Simulation summary

Calculations on PbH$_{4}$ (I$\bar{4}$3m) with HSE06+D3 yield a mean electron effective mass of 2.49 electron masses.